We ran binary-encounter-Bethe (BEB) theory on Hartree-Fock orbitals with an ωB97M-V threshold on gaseous GaMe2(SiMe3) (name: dimethyl(trimethylsilyl)gallium) (remark: not checked against measurements) and found that its ⟨σ_ion v⟩ for Maxwellian electrons at kT_e = 2 eV is 6.6e-16 m³/s, its ⟨σ_ion v⟩ for Maxwellian electrons at kT_e = 3 eV is 4.7e-15 m³/s, its ⟨σ_ion v⟩ for Maxwellian electrons at kT_e = 5 eV is 2.9e-14 m³/s and its ⟨σ_ion v⟩ for Maxwellian electrons at kT_e = 10 eV is 1.5e-13 m³/s.
We ran PBE0-D3(BJ) on the gas-phase reaction AsI3 + H2O → AsI2(OH) + HI and found that its magnitude of the imaginary frequency at the transition state is 734 cm^-1, its dTS(O-H), breaking bond is 1.254 Å, its dTS(As-I), breaking bond is 3.340 Å, its internuclear distance of the partially formed I-H bond in the activated complex is 1.853 Å and its internuclear distance of the partially formed As-O bond in the activated complex is 1.887 Å.
When the step from cyclo[C(O)CHCHCHCHCHCHCH]* and O* (initial state) to cyclo[C(O)CCHCHCHCHCHCH]* and OH* (final state) on the Cu(111) facet is calculated with r2SCAN+rVV10//rev-vdW-DF2 (remark: not checked against measurements), the ΔEr (each adsorbed species calculated separately) is 0.31 eV.
When the etch step *OH + *OH → *O + H2O(g) (H2O forming from OH and a neighbouring OH; once the site has reacted with 2 HBr) on SrTiO3(001) (tetragonal phase, TiO2 termination, no adsorbates) (surface unit cell of 1.21 nm²) is calculated with r2SCAN+rVV10 (remark: the initial surface may have a lower form), the ΔZPE‡ is -0.08 eV and the ZPE correction to the reaction energy with products fully separated is -0.10 eV.
When substitutional Si on the Ir site at the 1/2⟨110⟩ edge dislocation in Ir [Fm-3m] (b = 1/2⟨110⟩, line direction ⟨112⟩, slip plane (111), defect spacing of 9.4 Å along the line) is calculated with DFT (PBEsol), the distance between Si and its closest neighboring atom in the bulk is 2.69 Å and the net charge on the silicon atom from Löwdin population analysis, in the bulk is -0.22 e.
When the reaction HI* + Br* → HBr* + I* on Mo(110) precovered with 6.2 Br per nm² (1.12 nm² surface supercell) is calculated with harmonic transition-state theory on optB88-vdW//rev-vdW-DF2 (remark: the same calculation in rev-vdW-DF2 missed its lab check on clean surfaces' barriers; the layer rearranges into a higher form than its reference, and a lower one may exist; the path may rise further; only an estimate, as no saddle converged), the log10 of the forward rate constant in s⁻¹ at 200 °C, per site at unit coverages is 2.1, the log10 of the forward rate constant in s⁻¹ at 300 °C, per site at unit coverages is 3.8, the log10 of the forward rate constant in s⁻¹ at 400 °C, per site at unit coverages is 5.1 and the common logarithm of the rate constant of the back reaction in s⁻¹ per site, at 300 °C and unit coverages is 3.8.
When the gas-phase reaction VPh4 → VPh3 + Ph is calculated with PBE0-D3(BJ), the r(V-C), leaving ligand, reactant geometry is 2.004 Å, the Wiberg-Mayer bond order to the leaving group (total) is 0.85, the relaxed force constant (1/compliance constant) of the scissile bond is 219 N/m, the net Bader charge on the leaving group in the reactant is -0.43 e and the De to unrelaxed fragments is 294 kJ mol⁻¹.
We ran LAK on r2SCAN geometries on an O atom (bonded to 2 In and 1 Ga; 3.31 Å from the defect) at interstitial H (charge +1; as a hydroxyl; nearest metals In at 2.6 Å, Ga at 2.6 Å, In at 3.0 Å, Ga at 3.0 Å and Zn at 3.5 Å) in underdense amorphous InGaZnO4 of density 5.53 g/cm³ (remark: such values missed their lab check; a learned potential made the glass; includes a lasting rearrangement of the glass) and found that its ¹⁷O QCC (C_Q) is 4.24 MHz.
When a pair of neutral Co and Xe atoms in vacuum (lowest-energy electronic solution found, head-on encounter, energy as ECM) is calculated with scalar-relativistic LDA (remark: not checked against measurements), the r_min at 1 eV is 1.947 Å, the r_min at 3 eV is 1.804 Å, the r_min at 10 eV is 1.592 Å, the r_min at 30 eV is 1.362 Å, the r_min at 100 eV is 1.091 Å and the r_min at 300 eV is 0.865 Å.
When C14 ScRu2 is calculated with PBEsol + Boltzmann transport (remark: the same calculation in r2SCAN missed its lab check; the mean free path is too short for Boltzmann transport to be reliable), the a-axis phonon-limited resistivity at 373 K is 88.1 uOhm cm, the phonon-limited electrical resistivity along c at 373 K is 50.6 uOhm cm and the orientationally averaged phonon-limited resistivity at 373 K is 70.7 uOhm cm.
We ran transition-state theory on rev-vdW-DF2//r2SCAN+rVV10 on the reaction Si-H* + MoO2Cl2 → Si-(MoO2Cl2·H)* on Si(100)-2×1 fully covered by H–Si–Si–OH dimers with the same orientation along the row (1.18 nm² surface unit cell, gas-phase pressure of 10 Pa) (remark: this method missed its lab check on sticking probabilities; the product can fall back, so it assumes a further step that takes 1 s; with estimated vibrations) and found that its base-10 logarithm of the per-site net rate in s⁻¹ at 150 °C, assuming no competing reactions is -5.0, its base-10 logarithm of the per-site net rate in s⁻¹ at 250 °C, assuming no competing reactions is -6.8, its base-10 logarithm of the per-site net rate in s⁻¹ at 350 °C, assuming no competing reactions is -8.0 and its base-10 logarithm of the per-site net rate in s⁻¹ at 450 °C, assuming no competing reactions is -8.8.
We ran B2GP-PLYP-D3(BJ)//ωB97X-D3(BJ) on the gas-phase dissociative ionization e⁻ + CHCl=CHCl → CHClCH + Cl⁺ + 2 e⁻ (parent molecule: (Z)-1,2-dichloroethylene) (remark: this method's mean absolute error is over its lab check's limit) and found that its thermodynamic threshold energy at 0 K is 16.85 eV.
We ran PBEsol ΔSCF on r2SCAN+rVV10 geometries on a C atom (bonded to 3 H and C) of gaseous N,N-dimethylpropylamine (NMe2Pr) (molecule in isolation) and found that its C 1s BE (vs. E_vac, one-point calibration to experiment) is 290.33 eV and its ΔBE(C 1s) vs. gas-phase CH4 (reference C bonded to 4 H) is -0.51 eV.
When an O vacancy (charge 0; 2.2 Å into the amorphous SiO2 from the Si/SiO2 interface at the channel's upper face; nearest its centre are Si at 1.2 Å, Si at 1.4 Å and O at 2.2 Å) in a stack of Hf0.5Zr0.5O2/SiO2 gate stack on Si(001) is calculated with PBEsol on HSE06 geometries (remark: atoms' shifts narrowly missed their lab check; one small model of the interface), the initial-state O 1s binding energy shift due to the defect, for a single atom 2.8 Å from the defect centre is -0.04 eV, the defect-induced Si 2p BE shift without final-state effects (mean of 2 atoms 3.4 Å from the defect center) is -0.03 eV, the initial-state Si 2p binding energy shift due to the defect, for a single atom 3.5 Å from the defect centre is 0.06 eV, the initial-state O 1s binding energy shift due to the defect, for a single atom 3.7 Å from the defect centre is 0.00 eV, the defect-induced O 1s BE shift without final-state effects (mean of 2 atoms 3.8 Å from the defect center) is -0.03 eV and the initial-state Si 2p binding energy shift due to the defect, for a single atom 3.8 Å from the defect centre is 0.08 eV.
We ran r2SCAN ΔSCF on r2SCAN+rVV10 geometries on a C atom (in C3H7ClSi; bonded to 3 H and C) of the adsorbed product of the step O-Si(nPr)Cl2* + H → O-Si(nPr)Cl* + HCl (earlier: Si(nPr)Cl3 binds at O-H and loses Cl as HCl) on hydroxylated α-cristobalite SiO2(101) (single silanols, 4.9 OH/nm²) (adsorbate coverage of 0.61 per nm²) (remark: not checked against measurements; the product may have lower forms) and found that its core-level C 1s binding-energy shift (relative to C bonded to 3 H and C in gaseous Si(nPr)Cl3) is -0.66 eV, its initial-state part of the C 1s shift (relative to C bonded to 3 H and C in gaseous Si(nPr)Cl3) is 0.02 eV and its final-state (screening) part of the C 1s shift (relative to C bonded to 3 H and C in gaseous Si(nPr)Cl3) is -0.68 eV.
We ran r2SCAN meta-GGA on an O atom (bonded to 1 Ga and 3 Zn; 3.55 Å from the defect) at an O vacancy holding two H (charge +2; as one H on metal and a hydroxyl; the missing O was bonded to 2 Ga and 1 Zn; nearest metals Ga at 1.7 Å, Ga at 2.1 Å, Zn at 2.2 Å, Zn at 3.3 Å and Zn at 3.5 Å) in amorphous Ga-Zn oxide (Ga:Zn = 1:1) (remark: not checked against measurements; a learned potential made the glass; without the cell's charged background, about 0.2 eV higher per unit of positive charge; with the core hole its sign may differ) and found that its initial-state contribution to the O 1s binding energy shift from the average over O atoms in the defect-free film is 0.35 eV and its initial-state contribution to the O 1s binding energy shift, referenced to the same atom with no defect present is -0.09 eV.
When a full inhibitor layer of butylphosphonic acid (bound by BuPO3H2 + OH* → PC4H10O3* + H2O) on hydroxylated monoclinic ZrO2(-111) with 4.5 bridging OH nm⁻² (supercell area 1.33 nm², surface density 4.5 molecules per nm²) is calculated with r2SCAN+rVV10 (remark: some protons have moved), the mean O-Zr bond length to the surface is 2.25 Å, the mean P-Zr bond length to the surface is 2.89 Å, the mean Bader charge of the largest adsorbed fragment of a molecule is -0.86 e and the change in surface dipole moment per simulation cell from the uninhibited surface (positive when its positive end faces outward) is 0.51 e Å.
We ran r2SCAN ΔSCF on a substitutional Ge impurity at the N site (Ge_N) in beta-Si3N4 (charge -1, on the N site with 3 Si at 1.73 to 1.74 Å, atom: N with 3 Si at 1.69 to 1.77 Å, 2.8 Å from the defect) (remark: such values missed their lab check) and found that its N 1s binding energy shift with respect to the corresponding site in the pristine bulk is -1.11 eV, its N 1s core-level binding energy shift relative to the average over N sites in the perfect crystal is -1.01 eV, its initial-state contribution to the N 1s core-level shift relative to the same site in the perfect crystal is -0.93 eV and its screening contribution to the N 1s binding-energy shift with respect to the corresponding site in the pristine crystal is -0.18 eV.
When the etch step *WO + *F → WOF(g) (the W is an adatom, and takes F from the terrace) on W(110) with a terrace F coverage of 0.9 nm⁻² (surface unit cell of 1.13 nm²) is calculated with RPBE//r2SCAN+rVV10 (remark: not checked against measurements), the barrier height is 0.94 eV and the reverse reaction barrier with the products still adsorbed is 2.21 eV.
When the second transition state in the aqueous cleavage of the Si-N bond of Si(NHSiH3)(NH2)2-NHSiH3 (a cluster model of silicon nitride) by HF with H3O⁺ (3 further explicit waters, etchant at 1 mol/L, its parts already together, associative path; at this point: Si-O forms) is calculated with B3LYP-D4/C-PCM, the Si–N(leaving group) distance is 1.734 Å, the magnitude of the imaginary vibrational frequency is 71 cm^-1, the internuclear distance of the nascent Si–O bond is 2.609 Å and the forming bond–leaving group bond angle is 178 deg.
We ran r2SCAN+rVV10 on HfCp(NMe2)3 adsorbed on bare TiN(111), ending in Ti (associative (non-dissociative) adsorption at 0.68 nm⁻²) (remark: partly dissociated, with a bond stretched by over 18%; the slab's magnetism is unchecked; the slab's magnetism is probably much exaggerated; at best metastable, as a reacted form is lower in r2SCAN+rVV10) and found that its adsorbate charge state from Bader charge analysis (net charge, electron gain negative) is -1.88 e, its ΔΦ is -1.17 eV and its absolute Hirshfeld spin moment of the adsorbate is 0.14 μB.
We ran HSE06 ΔSCF on r2SCAN+rVV10 geometries on a surface O atom (bonded to H and 2 Al, and to Ga of the adsorbate; donating 2 H bonds to O; 0.2 Å above the adsorbate-free surface's top heavy atom) beside intact adsorbed GaCl3 on hydroxylated α-Al2O3(0001) surface with 15.3 bridging OH groups per nm² (adsorbate coverage of 0.73 per nm²) (remark: its lab check passed, but had no case like this) and found that its O 1s core ionization energy (relative to the vacuum level of the surface with no adsorbate, calibrated using one experimental peak) is 536.64 eV and its XPS chemical shift of O 1s from the substrate component is 2.48 eV.
When a pair of neutral Y and Tl atoms in vacuum (lowest-energy electronic solution found, head-on encounter, energy as ECM) is calculated with scalar-relativistic Hartree-Fock (remark: not checked against measurements; lacks spin-orbit coupling, which matters here), the r_min at 1 eV is 2.440 Å, the r_min at 3 eV is 2.237 Å, the r_min at 10 eV is 1.915 Å, the r_min at 30 eV is 1.590 Å and the r_min at 100 eV is 1.254 Å.
We ran CCSD(T)//PBE0-D3(BJ) on the gas-phase reaction Ti(NMe2)2(OH)2 → Ti(NMe2)(OH)2 + NMe2 (remark: not checked against measurements) and found that its enthalpy of bond dissociation at 298 K is 315.1 kJ mol⁻¹.